First-principles data

crystal & space group & functional & remark & result & lab value \\
\hline
tetragonal W3Ta2 & P4/mmm & PET-OMAD-S (machine-learned potential) & - & elastic stiffness c44 75.97 GPa; ν_H 0.360; polycrystalline longitudinal sound velocity 4.311 km s⁻¹; v_t (polycrystal) 2.015 km s⁻¹; θ_D from elastic constants 266.1 K & Ta0.40W0.60 (alloy, A2 (bcc), Im-3m): Debye temperature 317 K (calorimetric, low-temperature limit) \\
rhombohedral AlIn6P7 & R3m & PET-MAD-S 1.6 (machine-learned potential) & - & elastic stiffness c44 27.41 GPa; ν_H 0.296; empirically predicted hardness H_V 4.753 GPa & - \\
rhombohedral GaAg2Ca & R-3m & PET-OMat-S (machine-learned potential) & - & elastic stiffness c44 14.77 GPa; ν_H 0.288; polycrystalline longitudinal sound velocity 3.233 km s⁻¹; v_t (polycrystal) 1.763 km s⁻¹; θ_D from elastic constants 206.9 K & - \\
chalcopyrite ZnSiP2 & - & r²SCAN & - & elastic stiffness c44 77.55 GPa; ν_H 0.236; polycrystalline longitudinal sound velocity 7.133 km s⁻¹; v_t (polycrystal) 4.191 km s⁻¹; θ_D from elastic constants 519.1 K & Debye temperature 445.2 K (calorimetric, extrapolated to 0 K) \\
rhombohedral Ti2WSi2C5 & R3m & PET-OMat-S (machine-learned potential) & - & elastic stiffness c44 30.85 GPa; ν_H 0.346 & - \\
tetragonal ZnZr5 & P4/mmm & SevenNet-l3i5 (machine-learned potential) & - & elastic stiffness c44 35.86 GPa; ν_H 0.382 & - \\
hexagonal Al3IrTa2 & P63/mmc & PET-OMat-S (machine-learned potential) & - & elastic stiffness c44 101.7 GPa; ν_H 0.276; polycrystalline longitudinal sound velocity 5.122 km s⁻¹; v_t (polycrystal) 2.851 km s⁻¹; θ_D from elastic constants 379.2 K & - \\
rhombohedral InZn2Sr & R3m & PET-OMat-S (machine-learned potential) & - & elastic stiffness c44 19.99 GPa; ν_H 0.276; polycrystalline longitudinal sound velocity 3.485 km s⁻¹; v_t (polycrystal) 1.939 km s⁻¹; θ_D from elastic constants 217.3 K & - \\
cubic AgPdSr2 & Fm-3m & PBEsol & - & elastic stiffness c44 18.71 GPa; ν_H 0.303; polycrystalline longitudinal sound velocity 3.260 km s⁻¹; v_t (polycrystal) 1.735 km s⁻¹; θ_D from elastic constants 194.3 K & - \\
rhombohedral CdZnCaTeO6 & R3 & SevenNet-0 (machine-learned potential) & - & elastic stiffness c44 48.29 GPa; maximum zone-centre phonon frequency ω_max of the modelled cell 660.9 cm^-1; mixing energy relative to CaZn2TeO6 and CaCd2TeO6 in the R3 structure 28.73 meV/atom; ν_H 0.328; polycrystalline longitudinal sound velocity 5.730 km s⁻¹; v_t (polycrystal) 2.901 km s⁻¹ & - \\
Ag5Cu3 & R3m & PET-OMat-S (machine-learned potential) & - & elastic stiffness c44 24.82 GPa; ν_H 0.377; polycrystalline longitudinal sound velocity 3.777 km s⁻¹; v_t (polycrystal) 1.679 km s⁻¹; θ_D from elastic constants 225.3 K & - \\
trigonal ordered Mg0.25Hg0.5Zn0.25S & P3m1 & PET-MAD-S 1.6 (machine-learned potential) & - & elastic stiffness c44 15.42 GPa; ν_H 0.362 & - \\
trigonal BiIn2Ni2 & P3m1 & MACE-MPA-0 (machine-learned potential) & - & elastic stiffness c44 26.91 GPa; ν_H 0.340; polycrystalline longitudinal sound velocity 3.369 km s⁻¹; v_t (polycrystal) 1.657 km s⁻¹; θ_D from elastic constants 203.9 K & - \\
rhombohedral MoTa4 & R-3m & EAM (force field) & - & elastic stiffness c44 69.93 GPa; ν_H 0.330; polycrystalline longitudinal sound velocity 4.436 km s⁻¹; v_t (polycrystal) 2.232 km s⁻¹; θ_D from elastic constants 287.2 K & - \\
rhombohedral ordered Cd0.4Hg0.2Zn0.4Se & R3m & Stillinger-Weber (force field) & - & elastic stiffness c44 22.26 GPa; ν_H 0.299; polycrystalline longitudinal sound velocity 3.923 km s⁻¹; v_t (polycrystal) 2.101 km s⁻¹; θ_D from elastic constants 236.9 K & - \\
Zr2Ni2Au & P4/mbm & EAM (force field) & doubtful: it relaxed to a cell whose proportions differ from the given one's by over 8% & elastic stiffness c44 75.15 GPa; ν_H 0.388; polycrystalline longitudinal sound velocity 4.424 km s⁻¹; v_t (polycrystal) 1.896 km s⁻¹; θ_D from elastic constants 248.7 K & - \\
tetragonal ordered Ba0.5Ca0.5Te2 & P4/nbm & PET-MAD-S 1.6 (machine-learned potential) & - & elastic stiffness c44 19.13 GPa; ν_H 0.259; polycrystalline longitudinal sound velocity 3.321 km s⁻¹; v_t (polycrystal) 1.895 km s⁻¹; θ_D from elastic constants 191.1 K & - \\
Y6LaSbO12 & R-3 & SevenNet-0 (machine-learned potential) & - & elastic stiffness c44 47.35 GPa; maximum zone-centre phonon frequency ω_max of the modelled cell 557.5 cm^-1; ν_H 0.337; polycrystalline longitudinal sound velocity 5.988 km s⁻¹; v_t (polycrystal) 2.970 km s⁻¹; θ_D from elastic constants 395.1 K & - \\
cubic CoRhMnGe & F-43m & HSE06 & - & elastic stiffness c44 100.1 GPa; largest local magnetic moment (spin contribution) 3.961 μB; ν_H 0.294 & - \\
tetragonal Zn5Zr2Sc & I4/mmm & PET-MAD-S 1.6 (machine-learned potential) & - & elastic stiffness c44 51.44 GPa; ν_H 0.328; polycrystalline longitudinal sound velocity 4.359 km s⁻¹; v_t (polycrystal) 2.208 km s⁻¹; θ_D from elastic constants 285.5 K & - \\
trigonal CdAgNaSe2 & P3m1 & PET-MAD-S 1.6 (machine-learned potential) & - & elastic stiffness c44 10.33 GPa; ν_H 0.310; polycrystalline longitudinal sound velocity 3.084 km s⁻¹; v_t (polycrystal) 1.618 km s⁻¹; θ_D from elastic constants 186.5 K & - \\
tetragonal Fe2Y3B2N3 & I4/mmm & PET-OMat-S (machine-learned potential) & - & elastic stiffness c44 104.3 GPa; ν_H 0.236; polycrystalline longitudinal sound velocity 7.227 km s⁻¹; v_t (polycrystal) 4.246 km s⁻¹; θ_D from elastic constants 608.8 K & - \\
Pd7Cu2 & P-31m & SevenNet-l3i5 (machine-learned potential) & - & elastic stiffness c44 43.72 GPa; ν_H 0.363 & - \\
rhombohedral ordered Cd0.2Zn0.8Se0.8Te0.2 & R3m & Stillinger-Weber (force field) & - & elastic stiffness c44 22.73 GPa; ν_H 0.314; polycrystalline longitudinal sound velocity 4.413 km s⁻¹; v_t (polycrystal) 2.297 km s⁻¹; θ_D from elastic constants 262.6 K & - \\
SrPb2Te3 & P-3m1 & MACE-MPA-0 (machine-learned potential) & - & elastic stiffness c44 30.15 GPa; ν_H 0.264; polycrystalline longitudinal sound velocity 3.110 km s⁻¹; v_t (polycrystal) 1.761 km s⁻¹; θ_D from elastic constants 175.8 K & - \\
hexagonal SnTi4C2Se & P-6m2 & PET-OMat-S (machine-learned potential) & - & elastic stiffness c44 106.2 GPa; ν_H 0.218; polycrystalline longitudinal sound velocity 6.783 km s⁻¹; v_t (polycrystal) 4.073 km s⁻¹; θ_D from elastic constants 552.5 K & - \\
rhombohedral SnInAg & R3m & PBEsol & - & elastic stiffness c44 3.31 GPa & - \\
tetragonal IrFe8 & I4/mmm & PET-OMat-S (machine-learned potential) & - & elastic stiffness c44 110.2 GPa; ν_H 0.251; polycrystalline longitudinal sound velocity 5.110 km s⁻¹; v_t (polycrystal) 2.945 km s⁻¹; θ_D from elastic constants 424.8 K & - \\
Sr4In2Ga & R-3m & PET-MAD-S 1.6 (machine-learned potential) & - & elastic stiffness c44 19.07 GPa; ν_H 0.186; polycrystalline longitudinal sound velocity 3.523 km s⁻¹; v_t (polycrystal) 2.187 km s⁻¹; θ_D from elastic constants 216.1 K & - \\
tetragonal Cu2NiMn & I-4m2 & PET-OMat-S (machine-learned potential) & - & elastic stiffness c44 90.61 GPa; ν_H 0.307; polycrystalline longitudinal sound velocity 5.116 km s⁻¹; v_t (polycrystal) 2.700 km s⁻¹; θ_D from elastic constants 393.1 K & - \\
tetragonal YLa4Mg5 & P4/mmm & PET-OMat-S (machine-learned potential) & - & elastic stiffness c44 32.97 GPa; ν_H 0.295 & - \\
MoPt4 & I4/m & MEAM (force field) & - & elastic stiffness c44 86.85 GPa; ν_H 0.386; polycrystalline longitudinal sound velocity 4.291 km s⁻¹; v_t (polycrystal) 1.847 km s⁻¹; θ_D from elastic constants 252.4 K & - \\